Computed values

Ca2CoWO6 in C2/m was studied in r2SCAN+U, where its B/G equals 2.37, its speed of longitudinal sound waves equals 6.37 km/s, its transverse speed of sound equals 3.31 km/s, its Debye sound velocity v_D equals 3.71 km/s, its Debye temperature θ_D equals 485 K and its κ_L,min equals 1.4 W/(m·K).
Within r2SCAN, Ba2AgSn3 in Fmmm (remark: metallic, and in good metals electrons carry most of the heat) is found to have a B/G of 1.56, a speed of longitudinal sound waves of 3.48 km/s, a transverse speed of sound of 2.05 km/s, a Debye sound velocity v_D of 2.27 km/s, a Debye temperature θ_D of 209 K and a κ_L,min of 0.40 W/(m·K).
Within r2SCAN, ScPt2ZnGa2 in P-3m1 (remark: metallic, and in good metals electrons carry most of the heat) is found to have a B/G of 4.76, a speed of longitudinal sound waves of 3.94 km/s, a transverse speed of sound of 1.60 km/s, a Debye sound velocity v_D of 1.81 km/s, a Debye temperature θ_D of 213 K and a κ_L,min of 0.62 W/(m·K).
Within r2SCAN, In5Ga7 in P1, #1 (remark: metallic, and in good metals electrons carry most of the heat) is found to have a B/G of 3.18, a speed of longitudinal sound waves of 3.12 km/s, a transverse speed of sound of 1.47 km/s, a Debye sound velocity v_D of 1.65 km/s, a Debye temperature θ_D of 175 K and a κ_L,min of 0.43 W/(m·K).